DFT results

ScZn2 (space group P6/mmm), -3% biaxial strain in the (0001) plane by OFR2 => density of states within about 0.2 eV of the Fermi level 0.580 states/eV per atom, mean Fermi velocity 5.155 10⁵ m/s, energy relative to the unstrained cell 22.92 meV/atom, mean in-plane stress, positive in tension -7.354 GPa
PdNiSi$_4$ (space group R-3m) by hybrid DFT (HSE06) => density of states within about 0.2 eV of the Fermi level 0.258 states/eV per atom
Ti$_3$MoIn$_2$ (space group P4/mmm) by hybrid DFT (HSE06) => density of states within about 0.2 eV of the Fermi level 0.430 states/eV per atom
Ni$_8$Sn (space group I4/mmm), +3% biaxial strain in (001), no Poisson relaxation by DFT (r2SCAN) => density of states within about 0.2 eV of the Fermi level 1.159 states/eV per atom, spin polarisation near the Fermi level -66.98 %, largest spin moment on one atom 0.687 μB, energy relative to the unstrained cell 25.60 meV/atom, mean in-plane stress, positive in tension 10.91 GPa
Sc2SbSe (space group P4/mmm) by TPSS => density of states within about 0.2 eV of the Fermi level 0.463 states/eV per atom, mean Fermi velocity 5.443 10⁵ m/s
Cs$_2$LiCdF$_6$ (space group I4/mmm) by HISS (remark: doubtful: it relaxed to a cell whose proportions differ from the given one's by over 8%) => density of states within about 0.2 eV of the Fermi level 0.548 states/eV per atom
MgCu2Sn (space group P4/mmm) by DFT (LDA) => density of states within about 0.2 eV of the Fermi level 0.293 states/eV per atom
NbMoSeTe$_3$ (space group P3m1), biaxially strained by -3% in the (0001) plane by hybrid DFT (HSE06) => density of states within about 0.2 eV of the Fermi level 0.144 states/eV per atom, spin polarisation near the Fermi level -34.65 %, largest spin moment on one atom 0.544 μB